Simulation summary

Calculations on rhombohedral Mn$_3$CrSe$_6$ (manganese chromium selenide) (space group R$\bar{3}$, rhombohedral) with r²SCAN yield a crystal density of 5.43 g/cc, an E$_{compound}$ − E$_{competing}$ phases of 43 meV atom⁻¹, a cohesive energy (E$_{coh}$) of 3.60 eV atom⁻¹ and an electronic density of states at the Fermi level N(E$_F$) of 0.36 per eV per atom.

Calculations on Mg5OS4 (space group I-4m2) with r²SCAN yield a crystal density of 2.25 g/cc, an E$_{compound}$ − E$_{competing}$ phases of 116 meV atom⁻¹ and a cohesive energy (E$_{coh}$) of 4.14 eV atom⁻¹.

With r²SCAN+U, we obtain for triclinic Cu$_3$Mo$_2$O$_9$ (copper molybdenum oxide) (space group P$\bar{1}$, triclinic) a crystal density of 4.66 g/cc and an E$_{compound}$ − E$_{competing}$ phases of 5 meV atom⁻¹.

With r²SCAN+rVV10, we obtain for rhombohedral PbSb$_2$Te$_4$ (space group R$\bar{3}$m, rhombohedral) a crystal density of 6.87 g/cc, an E$_{compound}$ − E$_{competing}$ phases of 7 meV atom⁻¹ and a cohesive energy (E$_{coh}$) of 2.90 eV atom⁻¹.

With r²SCAN+U, we obtain for orthorhombic CuFeGaO$_4$ (copper iron gallium oxide) (space group Imma, orthorhombic) a crystal density of 5.75 g/cc and an E$_{compound}$ − E$_{competing}$ phases of 78 meV atom⁻¹.

Calculations on triclinic Sr$_5$Cr$_2$N$_7$ (strontium chromium nitride) (space group P$\bar{1}$, triclinic) with r²SCAN yield a crystal density of 4.68 g/cc, an E$_{compound}$ − E$_{competing}$ phases of -3 meV atom⁻¹ and a cohesive energy (E$_{coh}$) of 4.63 eV atom⁻¹.

Calculations on K4MgF6 (space group R-3c) with r²SCAN+rVV10 yield a crystal density of 2.78 g/cc, an E$_{compound}$ − E$_{competing}$ phases of 28 meV atom⁻¹ and a cohesive energy (E$_{coh}$) of 4.22 eV atom⁻¹.

Calculations on monoclinic Mg$_3$Se$_4$O$_{10}$Cl$_2$ (space group C2/m, monoclinic) with r²SCAN+U yield a crystal density of 3.58 g/cc and an E$_{compound}$ − E$_{competing}$ phases of 5 meV atom⁻¹.

With r²SCAN, we obtain for stannite-type SnHgCu2Te4 a crystal density of 6.56 g/cc, an E$_{compound}$ − E$_{competing}$ phases of 0 meV atom⁻¹, a cohesive energy (E$_{coh}$) of 2.76 eV atom⁻¹ and an electronic density of states at the Fermi level N(E$_F$) of 0.03 per eV per atom. As measured, it has a density of 6.7539 g/cm³ (tetragonal, calculated from lattice parameters, X-ray diffraction).

With r²SCAN, we obtain for Y3IrO (space group Cmcm) a crystal density of 7.76 g/cc, an E$_{compound}$ − E$_{competing}$ phases of 82 meV atom⁻¹, a cohesive energy (E$_{coh}$) of 6.15 eV atom⁻¹ and an electronic density of states at the Fermi level N(E$_F$) of 0.59 per eV per atom.

With r²SCAN, we obtain for trigonal Al$_2$WO$_6$ (aluminum tungsten oxide) (space group P$\bar{3}$1m, trigonal) a crystal density of 6.62 g/cc, an E$_{compound}$ − E$_{competing}$ phases of 35 meV atom⁻¹ and a cohesive energy (E$_{coh}$) of 6.41 eV atom⁻¹.

With r²SCAN+rVV10, we obtain for orthorhombic CsNO$_3$ (cesium nitrate) (space group Pmmn, orthorhombic) a crystal density of 3.86 g/cc, an E$_{compound}$ − E$_{competing}$ phases of -149 meV atom⁻¹ and a cohesive energy (E$_{coh}$) of 3.96 eV atom⁻¹. When CsNO3 (P31) is measured, the density is 3685 kg/m³ (298 K).

With r²SCAN, we obtain for tetragonal Lu$_5$Ni$_2$Pb intermetallic (space group I4/mcm, tetragonal) a crystal density of 10.84 g/cc, an E$_{compound}$ − E$_{competing}$ phases of 26 meV atom⁻¹, a cohesive energy (E$_{coh}$) of 4.64 eV atom⁻¹ and an electronic density of states at the Fermi level N(E$_F$) of 0.80 per eV per atom.

Calculations on orthorhombic PtGe$_2$ (platinum digermanide) (space group Pnnm, orthorhombic) with GGA-PBEsol yield a crystal density of 10.80 g/cc, an E$_{compound}$ − E$_{competing}$ phases of -11 meV atom⁻¹ and an electronic density of states at the Fermi level N(E$_F$) of 0.34 per eV per atom.

Calculations on rhombohedral La$_4$ZnTe$_3$ (lanthanum zinc telluride) (space group R$\bar{3}$m, rhombohedral) with rev-vdW-DF2 yield a crystal density of 6.37 g/cc, an E$_{compound}$ − E$_{competing}$ phases of 57 meV atom⁻¹ and an electronic density of states at the Fermi level N(E$_F$) of 0.70 per eV per atom.

Calculations on B1 calcium polonide with r²SCAN+rVV10 yield a crystal density of 6.02 g/cc, an E$_{compound}$ − E$_{competing}$ phases of -429 meV atom⁻¹ and a cohesive energy (E$_{coh}$) of 3.96 eV atom⁻¹. As measured, it has a density of 6.04 g/cm³ (halite type).

Calculations on epsilon-Fe2N-type divanadium carbide with r²SCAN yield a crystal density of 5.84 g/cc, an E$_{compound}$ − E$_{competing}$ phases of 14 meV atom⁻¹, a cohesive energy (E$_{coh}$) of 6.21 eV atom⁻¹ and an electronic density of states at the Fermi level N(E$_F$) of 0.43 per eV per atom. In experiments on V2C (phase not stated), the density is 5.75 g/cm³ (X-ray).

With GGA-PBEsol, we obtain for trigonal Ca$_2$YSe$_3$ (calcium yttrium selenide) (space group P$\bar{3}$m1, trigonal) a crystal density of 4.63 g/cc, an E$_{compound}$ − E$_{competing}$ phases of 6 meV atom⁻¹ and an electronic density of states at the Fermi level N(E$_F$) of 0.23 per eV per atom.

With r²SCAN, we obtain for tetragonal CePdGa$_6$ intermetallic (space group P4/mmm, tetragonal) a crystal density of 7.37 g/cc, an E$_{compound}$ − E$_{competing}$ phases of -19 meV atom⁻¹, a cohesive energy (E$_{coh}$) of 3.69 eV atom⁻¹ and an electronic density of states at the Fermi level N(E$_F$) of 0.35 per eV per atom.

With r²SCAN+rVV10, we obtain for monoclinic Nb$_2$Se (niobium selenide) (space group C2/m, monoclinic) a crystal density of 7.90 g/cc, an E$_{compound}$ − E$_{competing}$ phases of -22 meV atom⁻¹, a cohesive energy (E$_{coh}$) of 6.05 eV atom⁻¹ and an electronic density of states at the Fermi level N(E$_F$) of 0.51 per eV per atom.

With HSE, we obtain for Na3Co2SbO6 (space group C2/m) a crystal density of 5.04 g/cc and an E$_{compound}$ − E$_{competing}$ phases of -36 meV atom⁻¹.

Calculations on orthorhombic KVO$_3$ (potassium metavanadate) (space group Pbcm, orthorhombic) with r²SCAN yield a crystal density of 2.93 g/cc, an E$_{compound}$ − E$_{competing}$ phases of -19 meV atom⁻¹ and a cohesive energy (E$_{coh}$) of 5.35 eV atom⁻¹. When it is measured, the density is 2.9 g/cm³ (orthorhombic, directly measured).

With r²SCAN, we obtain for rhombohedral TlBiSe$_2$ (thallium bismuth selenide) (space group R$\bar{3}$m, rhombohedral) a crystal density of 7.86 g/cc, an E$_{compound}$ − E$_{competing}$ phases of -49 meV atom⁻¹ and a cohesive energy (E$_{coh}$) of 2.86 eV atom⁻¹.

Calculations on Sr3DyRhO6 (space group R-3c) with r²SCAN+rVV10 yield a crystal density of 6.72 g/cc and an E$_{compound}$ − E$_{competing}$ phases of -62 meV atom⁻¹.